Relaxed structures from a DFT study of interstitial O near the interface of amorphous HfO2 on amorphous In2O3

They can include metastable forms and reference structures, such as a clean host or a free molecule. Learned potentials proposed many of the starting structures, and made any amorphous part.

A periodic cell (Hf40In52O159, charge +1, net moment 1 μB), relaxed in HSE06:
251
Lattice="11 0 0 0 11 0 0 0 26.2338" pbc="T T T"
O 10.934 9.513 0.035
O 9.589 7.167 0.299
Hf 7.798 8.1 0.257
O 10.968 4.558 0.38
Hf 5.62 5.508 0.354
O 5.545 9.421 0.397
In 1.806 5.663 0.546
O 3.895 6.385 0.546
O 1.109 0.998 0.57
In 10.122 0.308 0.658
O 7.754 0.437 0.746
O 2.692 3.707 1.015
O 2.731 9.813 1.094
In 3.995 8.232 1.415
In 5.375 0.228 1.479
In 0.708 2.988 1.485
O 6.545 7.072 1.584
O 3.667 1.377 1.672
O 8.673 9.18 1.788
O 9.75 1.957 1.921
In 10.764 8.3 1.907
O 1.643 7.287 2.03
In 7.837 3.093 2.104
O 5.721 4.531 2.131
In 2.033 0.219 2.484
O 6.181 1.868 2.473
In 4.229 3.138 2.692
O 0.982 4.805 2.898
O 8.335 4.946 2.884
O 0.207 10.168 3.004
O 1.222 1.995 3.311
In 6.567 6.023 3.446
O 4.236 7.559 3.4
In 7.46 9.325 3.387
O 5.576 10.23 3.373
In 10.161 5.391 3.689
In 2.346 6.479 3.81
O 10.247 7.494 3.845
In 10.14 1.576 3.991
O 8.14 2.306 4.133
O 3.48 4.546 4.151
O 7.268 7.657 4.469
O 2.631 10.629 4.515
In 6.336 1.069 4.576
O 4.408 2.092 4.612
In 1.564 3.643 4.656
O 10.424 3.513 4.836
In 4.197 9.116 4.859
O 7.956 10.661 4.881
In 0.741 9.607 4.992
O 2.223 8.098 5.274
O 6.405 5.088 5.4
O 1.295 5.618 5.572
O 10.659 0.522 5.668
In 8.247 3.686 5.707
O 9.216 5.546 5.705
In 9 7.567 5.672
In 4.781 3.801 5.822
In 3.194 0.919 6.144
O 5.06 10.775 6.194
O 6.651 2.458 6.287
O 1.807 2.556 6.397
O 10.348 8.975 6.468
O 4.618 8.002 6.633
In 8.966 10.602 6.68
In 10.775 4.972 7.014
In 2.615 6.792 6.991
O 4.173 5.289 7.21
In 6.003 6.42 7.167
O 7.595 7.915 7.177
O 4.178 2.42 7.447
In 0.33 1.607 7.53
O 9.62 3.166 7.462
O 1.87 10.955 7.636
In 5.954 1.419 7.911
In 5.681 9.405 7.907
O 1.567 5.052 8.137
O 7.375 10.809 8.062
O 10.073 6.471 8.297
O 10.103 0.155 8.394
O 1.656 7.733 8.546
In 2.956 3.653 8.575
O 7.274 5.178 8.594
In 0.385 9.345 8.591
O 4.677 0.014 9.028
In 8.277 7.209 9.068
O 5.932 7.702 9.091
O 1.495 2.209 9.362
In 8.707 3.532 9.387
In 2.647 0.4 9.636
O 6.596 2.405 9.633
In 0.684 6.104 9.697
O 9.572 8.902 9.677
O 10.452 4.4 10.018
In 8.601 10.828 10.003
O 4.053 4.257 10.164
In 6.042 4.504 10.177
O 1.375 9.998 10.44
O 9.311 1.831 10.635
O 6.661 10.033 10.806
In 5.572 0.838 10.901
In 0.36 2.916 11.107
O 7.933 7.332 11.152
In 5.672 8.027 11.152
O 7.824 4.273 11.321
O 3.574 7.45 11.253
O 3.602 1.183 11.354
O 0.465 7.177 11.429
O 1.677 4.755 11.548
O 5.742 5.929 11.708
In 9.697 8.29 11.791
In 2 8.612 11.856
In 3.663 5.439 11.957
O 9.032 10.292 12.057
In 8.28 2.597 12.447
O 6.758 1.176 12.508
O 0.957 1.603 12.724
In 7.666 5.907 12.712
O 10.24 3.694 12.885
In 0.22 5.525 12.925
In 3.036 2.26 13.075
O 4.454 3.718 13.103
O 5.827 8.694 13.172
In 7.205 10.252 13.228
In 10.502 0.01 13.305
O 0.197 9.063 13.275
O 9.505 6.804 13.37
O 3.11 9.096 13.538
O 9.281 1.569 14.014
O 7.198 3.453 14.182
O 1.626 3.905 14.226
O 3.976 6.094 14.15
O 3.65 1.019 14.612
Hf 0.126 2.659 14.603
O 6.737 5.995 14.554
O 0.779 6.422 14.724
Hf 4.51 8.104 14.702
O 8.729 9.275 14.672
Hf 5.414 4.315 14.79
In 2.248 10.437 14.827
O 0.514 0.552 15.119
Hf 10.438 8.026 15.102
O 6.902 0.344 15.153
Hf 2.437 5.499 15.506
Hf 7.947 2.197 15.62
O 9.686 3.625 15.665
O 1.192 8.834 15.702
O 6.161 8.395 15.827
O 3.611 3.861 15.931
O 3.861 9.753 16.066
Hf 4.934 0.614 16.193
O 5.91 2.59 16.27
O 9.231 6.518 16.263
O 3.328 7.189 16.31
Hf 7.152 6.821 16.425
Hf 8.087 10.06 16.473
O 9.148 0.813 16.59
O 0.901 2.44 16.606
O 5.718 5.342 16.684
O 10.041 9.342 16.886
Hf 9.396 4.731 17.294
Hf 0.096 0.76 17.391
O 1.754 5.044 17.363
Hf 2.254 8.518 17.366
O 8.042 3.225 17.476
O 6.253 10.694 17.474
O 3.672 1.153 17.634
Hf 2.586 3.112 17.634
O 7.832 8.356 17.751
O 1.522 10.409 17.867
Hf 6.24 3.973 17.987
O 0.66 7.468 18.125
O 7.641 5.602 18.242
O 4.408 3.421 18.565
O 10.618 4.426 18.791
Hf 9.895 8.583 18.784
O 8.486 10.35 18.82
O 1.507 1.655 18.949
O 10.092 1.514 19.053
Hf 6.576 9.645 19.11
O 3.163 9.021 19.185
Hf 1.229 5.792 19.343
Hf 2.928 0.13 19.364
O 5.848 7.807 19.374
O 2.14 3.863 19.635
O 3.163 6.239 19.568
O 9.051 7.156 19.907
O 4.971 10.672 19.926
Hf 0.249 2.89 20.127
O 6.145 4.423 20.093
Hf 7.144 6.362 20.22
O 10.501 9.839 20.238
Hf 8.965 0.536 20.441
Hf 4.099 3.632 20.528
Hf 4.035 7.652 20.486
O 7.225 1.742 20.624
O 0.521 7.34 20.637
O 3.672 1.661 20.808
O 7.21 10.178 21.059
O 0.3 4.841 21.196
O 1.929 10.712 21.214
O 8.438 5.071 21.272
O 9.617 2.401 21.367
Hf 5.642 0.725 21.545
O 5.479 6.638 21.514
Hf 0.856 9.032 21.694
Hf 7.437 3.449 21.827
Hf 9.928 6.448 21.808
O 1.101 2.4 22.002
O 3.213 4.679 21.992
O 7.799 7.519 22.017
O 2.792 8.031 22.025
O 5.38 2.814 22.154
O 9.349 0.041 22.41
O 10.032 8.422 22.588
Hf 2.515 1.027 22.797
O 4.265 10.879 22.752
Hf 8.084 9.453 22.857
Hf 1.349 4.38 23.013
O 6.469 4.755 23.197
O 0.704 6.403 23.19
Hf 10.277 1.707 23.283
Hf 6.466 6.778 23.396
O 6.745 0.326 23.467
O 8.21 2.704 23.52
Hf 4.453 4.364 23.637
O 6.205 8.82 23.715
O 3.001 2.792 23.815
O 1.13 8.97 23.793
O 0.871 0.532 23.858
O 9.307 6.137 23.898
O 10.792 3.556 24.005
O 4.561 6.411 23.984
Hf 2.618 7.26 23.971
O 2.515 5.182 24.502
Hf 5.033 10.282 24.573
Hf 10.498 7.748 24.651
O 8.648 8.791 24.711
O 3.191 0.447 24.898
O 3.478 8.913 24.875
Hf 7.453 1.638 25.031
O 9.405 1.107 25.095
In 9.399 4.573 25.273
O 6.942 6.504 25.406
O 4.982 3.876 25.537
Hf 1.79 10.09 25.457
O 1.308 7.324 25.598
O 5.527 1.083 25.691
In 3.508 2.277 25.893
O 7.611 10.532 26.025
O 7.869 3.415 26.194

A periodic cell (Hf40In52O159), relaxed in HSE06:
251
Lattice="11 0 0 0 11 0 0 0 26.2338" pbc="T T T"
O 10.869 9.498 0.013
O 7.778 3.698 0.128
O 9.561 7.192 0.327
Hf 7.739 8.094 0.26
O 5.772 9.403 0.341
O 10.956 4.542 0.435
Hf 5.725 5.407 0.38
In 1.841 5.609 0.525
O 3.99 6.35 0.503
O 1.03 0.841 0.584
In 9.796 0.213 0.685
O 7.706 0.919 0.804
O 2.706 3.63 0.985
O 2.724 9.713 1.089
In 4.109 8.224 1.326
In 5.715 0.31 1.444
In 0.741 2.882 1.416
O 3.778 1.266 1.634
O 6.682 6.988 1.628
O 8.639 9.389 1.675
In 10.802 8.278 1.875
O 9.894 1.949 1.964
O 1.63 7.201 2.016
In 7.921 2.832 2.146
O 5.597 4.559 2.179
In 2.104 0.155 2.462
O 6.101 1.973 2.71
In 4.204 3.045 2.732
O 1.01 4.735 2.908
O 0.26 10.089 3.051
O 8.261 4.641 3.199
O 1.351 1.947 3.302
O 4.272 7.543 3.331
O 5.658 10.198 3.31
In 7.519 9.235 3.366
In 6.531 5.928 3.479
In 10.174 5.322 3.633
O 10.102 7.421 3.719
In 2.397 6.416 3.765
In 10.298 1.48 3.992
O 8.261 1.979 4.172
O 3.5 4.515 4.174
O 7.233 7.584 4.458
O 2.689 10.556 4.52
In 6.333 0.948 4.632
O 4.333 2.029 4.689
In 1.599 3.6 4.662
O 10.456 3.441 4.84
In 4.25 9.057 4.819
In 0.81 9.554 5.018
O 7.902 10.433 4.993
O 2.269 8.019 5.241
O 6.389 5.047 5.442
In 8.252 3.635 5.482
O 1.293 5.58 5.558
In 8.983 7.514 5.637
O 10.735 0.433 5.696
O 9.237 5.497 5.681
In 4.79 3.735 5.842
In 3.206 0.87 6.152
O 6.674 2.431 6.244
O 5.101 10.729 6.191
O 1.825 2.522 6.423
O 10.385 8.875 6.45
O 4.649 7.958 6.612
In 9.018 10.526 6.686
In 10.772 4.892 6.968
In 2.614 6.72 6.956
O 4.169 5.237 7.224
In 6.008 6.367 7.169
O 7.608 7.866 7.176
In 0.342 1.57 7.54
O 4.208 2.359 7.489
O 9.673 3.09 7.474
O 1.904 10.895 7.639
In 6.006 1.383 7.892
In 5.728 9.356 7.878
O 1.558 4.979 8.119
O 7.415 10.772 8.079
O 10.062 6.375 8.293
O 10.143 0.083 8.401
O 1.668 7.669 8.517
In 2.967 3.607 8.573
O 7.286 5.144 8.599
In 0.426 9.299 8.58
O 4.72 10.964 9.023
In 8.284 7.149 9.057
O 5.951 7.672 9.1
O 1.519 2.145 9.368
In 8.748 3.499 9.355
In 2.691 0.348 9.626
O 6.632 2.362 9.623
In 0.679 6.049 9.65
O 9.595 8.85 9.67
In 8.618 10.777 10.006
O 4.084 4.223 10.148
O 10.471 4.355 10.08
In 6.069 4.454 10.167
O 1.419 9.938 10.426
O 9.337 1.767 10.624
O 6.686 10 10.832
In 5.591 0.808 10.883
In 0.382 2.821 11.098
O 7.956 7.279 11.151
In 5.713 7.99 11.166
O 7.858 4.226 11.29
O 3.614 7.415 11.29
O 3.623 1.152 11.35
O 0.505 7.106 11.396
O 1.74 4.647 11.54
O 5.773 5.88 11.712
In 9.729 8.238 11.744
In 3.694 5.392 11.937
In 2.022 8.565 11.862
O 9.022 10.227 12.101
In 8.311 2.554 12.42
O 6.758 1.171 12.502
O 0.968 1.534 12.73
In 7.702 5.829 12.701
In 0.264 5.427 12.844
O 10.258 3.626 12.873
In 3.04 2.234 13.075
O 4.463 3.691 13.104
O 5.841 8.687 13.193
O 0.211 9.005 13.214
In 7.194 10.257 13.244
O 9.554 6.743 13.329
In 10.506 10.954 13.331
O 3.089 9.066 13.573
O 9.279 1.532 14.012
O 7.223 3.499 14.121
O 1.642 3.838 14.23
O 4.035 6.064 14.17
O 6.813 6.02 14.547
O 3.664 0.982 14.605
Hf 0.13 2.61 14.625
O 0.865 6.38 14.591
Hf 4.513 8.084 14.718
Hf 5.431 4.34 14.767
O 8.835 9.22 14.828
In 2.236 10.417 14.861
Hf 10.473 7.881 14.975
O 0.503 0.514 15.125
O 6.942 0.33 15.152
Hf 2.461 5.469 15.495
Hf 7.94 2.237 15.584
O 9.696 3.645 15.63
O 1.094 8.8 15.723
O 3.621 3.857 15.925
O 6.119 8.378 15.874
O 3.848 9.744 16.086
Hf 4.945 0.619 16.191
O 5.909 2.603 16.206
O 9.326 6.535 16.226
O 3.291 7.192 16.291
Hf 7.214 6.869 16.399
O 9.13 0.944 16.628
O 0.88 2.411 16.614
O 5.731 5.403 16.644
Hf 8.176 10.137 16.555
O 10.158 9.745 17.2
Hf 9.417 4.74 17.272
O 1.729 5.056 17.34
O 8.021 3.283 17.429
Hf 2.252 8.537 17.36
Hf 0.051 0.713 17.476
O 6.286 10.708 17.472
O 3.678 1.188 17.607
Hf 2.558 3.093 17.622
O 7.955 8.406 17.731
O 1.636 10.449 17.822
Hf 6.225 4.037 17.95
O 7.687 5.662 18.186
O 0.665 7.493 18.151
O 4.387 3.455 18.512
O 10.602 4.445 18.8
Hf 9.96 8.635 18.883
O 1.478 1.64 18.976
O 8.426 10.397 18.978
O 10.064 1.538 19.141
O 3.17 8.989 19.197
Hf 6.552 9.719 19.164
Hf 1.201 5.801 19.344
Hf 2.918 0.15 19.35
O 5.87 7.868 19.405
O 2.086 3.873 19.605
O 3.187 6.148 19.631
O 4.946 10.788 19.834
O 6.075 4.594 19.944
O 9.076 7.159 19.94
Hf 0.235 2.907 20.169
Hf 7.159 6.385 20.19
O 10.56 9.884 20.305
Hf 8.873 0.645 20.534
Hf 4.081 3.845 20.456
Hf 4.03 7.63 20.503
O 7.22 1.908 20.586
O 0.526 7.382 20.647
O 3.659 1.781 20.758
O 0.267 4.869 21.199
O 7.107 10.336 21.177
O 2.015 10.712 21.241
O 8.397 5.087 21.309
Hf 5.524 0.972 21.398
O 9.577 2.479 21.483
O 5.486 6.616 21.491
Hf 0.89 9.058 21.738
Hf 9.923 6.482 21.841
O 1.119 2.425 21.997
O 5.354 3.056 22.005
Hf 7.519 3.477 22.022
O 3.173 4.749 22.003
O 7.806 7.541 22.02
O 2.815 8.062 22.04
O 9.323 0.098 22.451
O 10.04 8.461 22.637
O 4.412 0.027 22.773
Hf 2.529 1.056 22.812
Hf 8.114 9.454 22.868
Hf 1.364 4.424 23.012
O 0.733 6.442 23.165
O 6.679 1.313 23.273
O 6.48 4.788 23.285
Hf 10.292 1.758 23.379
Hf 6.417 6.825 23.378
Hf 4.451 4.391 23.615
O 6.149 8.845 23.627
O 0.868 0.557 23.849
O 3.069 2.794 23.801
O 8.441 3.104 23.783
O 1.151 9 23.836
O 9.346 6.193 23.928
O 4.514 6.443 23.9
O 7.051 0.102 23.96
Hf 2.602 7.276 24.004
O 10.967 3.547 24.109
O 2.519 5.19 24.534
Hf 4.998 10.249 24.617
Hf 10.483 7.813 24.711
O 8.59 8.916 24.782
O 3.163 0.42 24.866
O 3.494 8.895 24.948
O 9.38 1.227 25.129
Hf 7.439 1.914 25.241
In 9.438 4.578 25.255
O 6.877 6.585 25.383
O 5.043 3.846 25.499
Hf 1.731 10.143 25.53
O 1.271 7.291 25.614
O 5.485 1.098 25.66
In 3.6 2.23 25.888

A periodic cell (Hf40In52O159), relaxed in HSE06:
251
Lattice="11 0 0 0 11 0 0 0 26.2338" pbc="T T T"
O 10.849 9.477 -0.002
Hf 5.625 5.465 0.347
O 9.673 7.081 0.277
Hf 7.849 7.936 0.251
O 10.954 4.51 0.412
O 0.978 0.875 0.542
In 1.796 5.588 0.508
O 3.897 6.376 0.474
In 9.762 0.176 0.674
O 7.672 0.844 0.803
O 2.668 3.643 0.97
O 5.557 9.363 1.034
O 2.587 9.793 1.072
In 0.709 2.861 1.394
In 5.646 0.422 1.516
In 3.695 8.152 1.451
O 3.724 1.325 1.637
O 6.717 6.872 1.56
O 8.642 9.291 1.672
O 9.862 1.916 1.946
In 10.805 8.31 1.876
O 1.684 7.265 2.026
In 7.916 2.827 2.068
O 5.52 4.593 2.135
In 2.051 0.201 2.474
O 6.083 2.06 2.71
In 4.158 3.099 2.742
O 1.012 4.81 2.908
O 8.258 4.653 3.078
O 0.219 10.131 3.064
O 1.309 1.986 3.29
In 7.404 9.284 3.306
In 6.541 5.897 3.443
O 4.203 7.544 3.401
O 5.589 10.309 3.458
In 10.137 5.313 3.607
O 10.158 7.411 3.701
In 2.332 6.428 3.841
In 10.244 1.471 3.98
O 8.222 2.022 4.166
O 3.462 4.528 4.203
O 7.232 7.593 4.369
O 2.653 10.595 4.527
In 6.329 0.996 4.665
O 4.324 2.057 4.698
In 1.552 3.621 4.672
O 10.422 3.447 4.786
In 4.217 9.099 4.85
In 0.782 9.596 5.042
O 7.918 10.442 4.95
O 2.225 8.058 5.291
O 6.393 5.053 5.421
In 8.269 3.631 5.535
O 1.277 5.594 5.599
In 8.961 7.549 5.568
O 10.705 0.467 5.702
O 9.228 5.521 5.66
In 4.775 3.767 5.85
In 3.183 0.91 6.165
O 6.665 2.454 6.276
O 5.073 10.785 6.261
O 1.793 2.55 6.428
O 10.351 8.891 6.442
O 4.633 7.994 6.624
In 8.984 10.532 6.681
In 10.748 4.973 7.012
In 2.61 6.762 7.004
In 6.013 6.396 7.149
O 7.606 7.867 7.137
O 4.174 5.278 7.231
In 0.313 1.603 7.546
O 4.181 2.403 7.498
O 9.642 3.149 7.45
O 1.876 10.931 7.649
In 5.966 1.4 7.908
In 5.69 9.393 7.899
O 1.556 5.035 8.149
O 7.391 10.791 8.081
O 10.071 6.442 8.328
O 10.113 0.116 8.391
In 2.945 3.641 8.591
O 7.273 5.17 8.608
O 1.664 7.715 8.56
In 0.394 9.322 8.6
In 8.274 7.199 9.053
O 5.96 7.704 9.088
O 4.689 10.991 9.057
O 1.492 2.188 9.379
In 8.708 3.531 9.359
In 2.657 0.387 9.639
O 6.602 2.394 9.631
In 0.682 6.081 9.709
O 9.573 8.884 9.675
O 10.444 4.385 10.038
In 8.607 10.818 9.997
O 4.052 4.248 10.176
In 6.041 4.49 10.178
O 1.378 9.991 10.447
O 9.312 1.823 10.622
O 6.673 10.026 10.838
In 5.576 0.833 10.901
In 0.353 2.897 11.108
O 7.938 7.324 11.15
In 5.686 8.022 11.151
O 7.825 4.265 11.318
O 3.584 7.452 11.254
O 3.605 1.181 11.36
O 0.472 7.173 11.434
O 1.68 4.753 11.547
O 5.745 5.924 11.705
In 9.7 8.282 11.788
In 2.006 8.607 11.859
In 3.667 5.441 11.956
O 9.047 10.289 12.051
In 8.286 2.592 12.435
O 6.76 1.18 12.508
O 0.96 1.598 12.73
In 7.673 5.897 12.706
O 10.242 3.689 12.885
In 0.224 5.519 12.926
In 3.039 2.265 13.072
O 4.458 3.721 13.104
O 5.832 8.69 13.173
In 7.209 10.25 13.214
In 10.502 0.001 13.317
O 0.204 9.058 13.278
O 9.509 6.799 13.368
O 3.116 9.103 13.537
O 9.286 1.568 14.007
O 3.981 6.102 14.146
O 7.206 3.458 14.175
O 1.628 3.91 14.222
O 6.744 5.998 14.549
O 3.656 1.023 14.608
Hf 0.131 2.659 14.6
O 0.787 6.427 14.719
Hf 4.516 8.109 14.7
O 8.741 9.285 14.66
Hf 5.421 4.32 14.788
In 2.256 10.442 14.83
O 6.911 0.348 15.142
O 0.52 0.553 15.122
Hf 10.45 8.031 15.102
Hf 2.444 5.508 15.504
Hf 7.952 2.201 15.612
O 9.691 3.629 15.656
O 1.208 8.835 15.703
O 6.167 8.399 15.82
O 3.616 3.871 15.923
O 3.872 9.76 16.065
Hf 4.943 0.623 16.189
O 5.915 2.596 16.26
O 9.239 6.522 16.253
O 3.337 7.195 16.31
Hf 7.161 6.828 16.42
Hf 8.099 10.068 16.466
O 9.16 0.821 16.582
O 0.906 2.451 16.598
O 5.724 5.35 16.679
O 10.048 9.337 16.872
Hf 9.402 4.737 17.286
Hf 0.105 0.776 17.395
O 1.758 5.058 17.355
Hf 2.271 8.527 17.372
O 8.048 3.229 17.466
O 6.267 10.707 17.462
O 3.676 1.167 17.621
Hf 2.588 3.128 17.634
O 7.836 8.364 17.738
O 1.529 10.42 17.862
Hf 6.25 3.981 17.984
O 0.671 7.482 18.121
O 7.652 5.609 18.229
O 4.412 3.441 18.549
O 10.624 4.442 18.78
Hf 9.911 8.596 18.784
O 8.505 10.359 18.801
O 1.511 1.674 18.939
O 10.099 1.538 19.047
Hf 6.591 9.657 19.102
O 3.183 9.045 19.181
Hf 1.229 5.812 19.347
Hf 2.938 0.149 19.36
O 5.859 7.828 19.375
O 2.146 3.886 19.624
O 3.155 6.282 19.56
O 9.064 7.166 19.886
O 4.99 10.705 19.899
Hf 0.251 2.913 20.128
O 6.155 4.429 20.072
Hf 7.156 6.364 20.215
O 10.512 9.856 20.23
Hf 8.97 0.551 20.431
Hf 4.115 3.646 20.518
Hf 4.044 7.673 20.499
O 7.238 1.767 20.61
O 0.526 7.372 20.634
O 3.678 1.684 20.772
O 7.229 10.21 21.034
O 0.302 4.867 21.183
O 1.924 10.731 21.197
O 8.456 5.076 21.255
O 9.612 2.423 21.368
Hf 5.662 0.743 21.523
O 5.481 6.622 21.477
Hf 0.861 9.052 21.704
Hf 7.462 3.458 21.845
Hf 9.925 6.479 21.812
O 1.112 2.44 21.977
O 3.218 4.686 21.975
O 7.833 7.507 22.002
O 2.806 8.065 22.042
O 5.39 2.812 22.14
O 9.344 0.058 22.381
O 10.038 8.457 22.6
O 4.249 10.912 22.682
Hf 2.489 1.059 22.777
Hf 8.065 9.486 22.869
Hf 1.35 4.401 23.005
O 6.452 4.777 23.14
O 0.73 6.438 23.173
Hf 10.219 1.727 23.302
Hf 6.449 6.808 23.366
O 6.116 8.844 23.443
O 6.771 0.317 23.504
O 8.219 2.751 23.555
Hf 4.455 4.372 23.617
O 0.832 0.566 23.825
O 3.007 2.807 23.796
O 1.145 8.999 23.815
O 9.341 6.162 23.885
O 10.807 3.571 24.013
O 4.55 6.42 23.952
Hf 2.631 7.291 24.006
O 2.519 5.187 24.499
Hf 4.991 10.276 24.467
Hf 10.514 7.782 24.649
O 8.59 8.808 24.731
O 3.148 0.456 24.825
O 9.319 1.02 25.033
O 3.485 8.929 24.957
Hf 7.413 1.688 25.125
In 9.402 4.615 25.277
O 6.949 6.438 25.337
O 5.028 3.82 25.497
Hf 1.692 10.193 25.474
O 1.302 7.288 25.607
O 5.472 0.993 25.652
In 3.561 2.239 25.872
O 6.156 9.203 25.974
O 7.863 3.514 26.209

A periodic cell (Hf40In52O159, charge -1, net moment 1 μB), relaxed in HSE06:
251
Lattice="11 0 0 0 11 0 0 0 26.2338" pbc="T T T"
O 7.688 3.763 0.128
Hf 5.806 5.336 0.335
O 9.577 7.184 0.336
Hf 7.748 8.088 0.253
O 5.787 9.397 0.356
O 10.929 4.56 0.464
In 1.874 5.583 0.463
O 4.037 6.302 0.489
O 1.014 0.835 0.597
In 9.779 0.21 0.694
O 7.683 0.949 0.808
O 2.672 3.609 0.987
O 2.717 9.688 1.101
In 4.123 8.198 1.227
In 5.695 0.316 1.425
In 0.708 2.872 1.404
O 3.751 1.259 1.638
O 6.708 6.965 1.602
O 8.644 9.42 1.653
In 10.835 8.259 1.828
O 9.865 1.961 1.988
O 1.647 7.155 1.982
In 7.87 2.839 2.09
O 5.58 4.547 2.167
In 2.084 0.147 2.452
O 6.072 1.965 2.722
In 4.192 3.043 2.705
O 0.964 4.7 2.918
O 0.27 10.043 3.033
O 8.185 4.654 3.221
O 1.298 1.924 3.316
O 4.339 7.479 3.302
In 7.51 9.292 3.325
O 5.627 10.208 3.317
In 6.303 6.048 3.451
In 10.122 5.323 3.558
In 2.398 6.388 3.715
O 10.087 7.408 3.67
In 10.247 1.523 4.029
O 3.484 4.519 4.144
O 8.218 2.015 4.167
O 7.181 7.644 4.414
O 2.68 10.554 4.527
In 6.308 0.968 4.641
In 1.595 3.575 4.629
O 4.296 2.048 4.689
In 4.259 9.057 4.768
O 10.424 3.478 4.91
In 0.799 9.547 4.997
O 7.904 10.462 4.973
O 2.281 8.01 5.164
In 8.091 3.773 5.308
O 6.299 5.12 5.401
O 1.308 5.58 5.523
In 8.934 7.544 5.541
O 10.712 0.437 5.706
O 9.201 5.535 5.685
In 4.744 3.746 5.846
In 3.197 0.877 6.149
O 6.638 2.502 6.243
O 5.101 10.756 6.175
O 1.806 2.521 6.407
O 10.358 8.854 6.413
O 4.63 7.986 6.596
In 9.001 10.518 6.686
In 10.789 4.808 6.825
In 2.614 6.717 6.875
O 7.613 7.89 7.139
O 4.135 5.261 7.197
In 5.973 6.391 7.186
O 4.179 2.372 7.501
In 0.338 1.577 7.572
O 1.892 10.901 7.641
O 9.841 3.118 7.678
In 6.014 1.443 7.923
In 5.704 9.41 7.855
O 1.517 4.966 8.091
O 7.412 10.81 8.079
O 10.128 0.07 8.412
O 1.539 7.662 8.353
O 9.842 5.973 8.474
In 2.938 3.613 8.605
O 7.21 5.189 8.592
In 0.455 9.38 8.559
In 8.214 7.228 9.043
O 4.709 10.958 9.009
O 5.957 7.733 9.082
O 1.52 2.125 9.389
In 9.056 3.995 9.401
In 0.652 6.138 9.534
In 2.718 0.349 9.636
O 9.648 8.795 9.632
O 6.46 2.316 9.724
In 8.635 10.828 10.035
O 4.081 4.379 10.075
In 6.093 4.371 10.165
O 1.487 9.879 10.386
O 10.756 4.481 10.504
O 9.405 1.815 10.622
O 6.687 10.015 10.834
In 5.546 0.806 10.932
O 7.973 7.303 11.142
In 0.398 2.607 11.188
O 7.958 4.249 11.231
In 5.731 7.972 11.167
O 3.643 7.381 11.285
O 3.584 1.166 11.372
O 0.638 7.027 11.369
O 5.835 5.848 11.69
In 9.799 8.2 11.703
O 2.005 4.186 11.904
In 2.066 8.55 11.881
In 3.768 5.369 11.965
O 9.044 10.181 12.084
In 8.362 2.543 12.4
O 6.803 1.173 12.49
In 0.318 5.284 12.701
In 7.74 5.824 12.688
O 0.958 1.405 12.861
O 10.279 3.526 12.958
In 2.971 2.379 13.064
O 4.585 3.66 13.104
O 9.616 6.679 13.249
O 5.856 8.664 13.181
O 0.251 8.938 13.167
In 7.182 10.254 13.2
O 3.127 9.067 13.573
In 10.353 10.77 13.601
O 9.243 1.47 14.042
O 7.28 3.498 14.1
O 4.073 6.056 14.168
O 1.635 3.756 14.433
O 0.949 6.327 14.443
O 6.864 6.015 14.533
O 3.657 1.026 14.58
Hf 0.127 2.528 14.679
Hf 4.535 8.081 14.741
Hf 5.484 4.329 14.754
O 8.985 9.264 14.809
In 2.253 10.453 14.813
Hf 10.553 7.752 14.911
O 6.94 0.272 15.136
O 0.494 0.453 15.247
Hf 2.487 5.445 15.491
Hf 7.94 2.205 15.581
O 9.673 3.58 15.651
O 1.097 8.763 15.696
O 6.184 8.382 15.845
O 3.675 3.876 15.957
O 3.852 9.743 16.059
Hf 4.932 0.625 16.163
O 5.911 2.586 16.157
O 9.373 6.481 16.17
O 3.312 7.194 16.289
Hf 7.264 6.853 16.388
O 5.756 5.423 16.626
Hf 8.176 10.107 16.568
O 9.107 0.917 16.655
O 0.839 2.39 16.694
Hf 9.413 4.695 17.271
O 1.725 5.063 17.327
Hf 2.263 8.552 17.349
O 10.166 9.762 17.256
O 7.993 3.259 17.439
Hf 0.042 0.684 17.538
O 6.282 10.704 17.467
O 3.644 1.174 17.568
Hf 2.55 3.078 17.612
O 8.014 8.368 17.703
Hf 6.199 4.033 17.923
O 1.646 10.433 17.86
O 0.688 7.496 18.149
O 7.726 5.656 18.152
O 4.384 3.38 18.52
O 10.591 4.454 18.81
Hf 9.975 8.63 18.901
O 1.472 1.623 19.025
O 8.404 10.38 19.021
O 10.039 1.551 19.171
O 3.228 8.976 19.186
Hf 6.509 9.794 19.214
Hf 1.179 5.802 19.336
Hf 2.923 0.167 19.38
O 5.891 7.928 19.458
O 2.051 3.882 19.58
O 3.204 6.106 19.65
O 5.984 4.737 19.806
O 4.946 10.897 19.845
O 9.103 7.126 19.932
Hf 0.217 2.909 20.186
Hf 7.17 6.398 20.165
O 10.584 9.884 20.305
Hf 4.04 3.998 20.404
Hf 4.041 7.617 20.513
Hf 8.822 0.685 20.562
O 7.208 1.981 20.555
O 0.535 7.377 20.645
O 3.606 1.828 20.827
O 0.235 4.872 21.21
O 7.082 10.42 21.214
O 2.03 10.693 21.245
O 8.325 5.104 21.343
Hf 5.501 1.118 21.432
O 9.557 2.498 21.517
O 5.486 6.566 21.487
Hf 0.883 9.053 21.737
Hf 9.893 6.491 21.844
O 5.312 3.259 21.871
O 1.088 2.43 22.011
O 3.111 4.794 22.017
O 7.803 7.577 22.002
O 2.826 8.061 22.033
Hf 7.506 3.449 22.123
O 9.311 0.121 22.462
O 10.039 8.47 22.637
O 4.429 0.063 22.767
Hf 2.537 1.068 22.792
Hf 8.078 9.504 22.906
Hf 1.339 4.442 23.019
O 6.57 1.698 23.203
O 0.716 6.461 23.178
Hf 10.318 1.767 23.398
O 6.491 4.766 23.392
Hf 6.439 6.817 23.356
Hf 4.442 4.403 23.588
O 6.098 8.821 23.565
O 0.878 0.545 23.843
O 3.074 2.799 23.783
O 8.525 3.127 23.848
O 1.171 8.997 23.831
O 9.339 6.177 23.922
O 4.517 6.445 23.873
Hf 2.624 7.289 23.998
O 0.018 3.531 24.172
O 7.144 10.936 24.215
O 2.507 5.203 24.542
Hf 5.045 10.282 24.578
Hf 10.495 7.797 24.691
O 8.601 8.841 24.77
O 3.164 0.413 24.856
O 3.522 8.89 24.967
O 9.413 1.221 25.147
Hf 7.43 1.825 25.139
In 9.421 4.568 25.27
O 6.873 6.614 25.367
O 4.969 3.853 25.493
Hf 1.743 10.133 25.517
O 1.29 7.307 25.616
O 5.452 1.113 25.671
In 3.581 2.228 25.867
O 10.871 9.499 26.23
